DFT-HSE06 run on rhombohedral Ag2SnCl6 (R-3) finished: magnetic moment per atom = 0.00 μB/atom
r²SCAN with the coupling to phonons run on monoclinic Sc6CN2 (C2/m) finished: electronic heat capacity coefficient calculated with r2SCAN, after any correction for spin-orbit interaction = 13.61 mJ/(mol K²)
DFT-HSE06 run on tetragonal Cd2OTe (I-42d) finished: magnetic moment per atom = 0.00 μB/atom
DFT-r2SCAN run on Heusler Co2MnSn finished: density = 9.19 g/cm3, E_compound − E_competing phases = -19 meV atom⁻¹, cohesive energy = 4.12 eV per atom, Fermi-level density of states = 0.38 per eV per atom
DFT-r2SCAN run on rhombohedral Sr3Si9B36C (R3m) finished: low-frequency dielectric constant = 10.1
DFT-r2SCAN run on rhombohedral Ni3RhGa4 (R3) finished: root mean square Fermi velocity = 3.74 10⁵ m/s, a-axis plasma energy ħω_p = 3.91 eV, b-axis plasma frequency = 3.91 eV, plasma frequency ωp along c = 4.32 eV
DFT-r2SCAN run on orthorhombic NiTi2O5 (Cmcm) finished: magnetic moment per atom = 0.00 μB/atom
r²SCAN+D4 run on triclinic Ge4SeS3 (P-1) finished: mean atomic volume = 22.0 Å³ per atom